{"formula": "TaNbW3", "sg": "I4mm", "xc": "PBEsol", "lowest optical phonon at the zone centre (negative if imaginary) [cm⁻¹]": 99.66, "resistivity from phonons at 300 K (in the basal plane) [μΩ cm]": 4.027, "resistivity from phonons at 300 K (along c) [μΩ cm]": 5.724, "electron-phonon coupling constant λ": 0.215, "electrons' mean free path at 300 K [nm]": 19.91}